DFT results

a single CuInP2S6-type layer of CuInP2Se6 (at +2% biaxial strain, uniform polarization reversal at fixed lattice, starting with the dipole pointing up, s is the path length over all atoms) was studied in r2SCAN+rVV10 (remark: not checked against measurements), where its height of the mobile cation above the layer's middle at s = 0.24 Å equals 1.09 Å, its height of the mobile cation above the layer's middle at s = 0.49 Å equals 0.86 Å, its height of the mobile cation above the layer's middle at s = 0.75 Å equals 0.64 Å, its height of the mobile cation above the layer's middle at s = 1.07 Å equals 0.37 Å, its height of the mobile cation above the layer's middle at s = 1.34 Å equals 0.17 Å and its height of the mobile cation above the layer's middle at s = 1.59 Å equals 0.00 Å.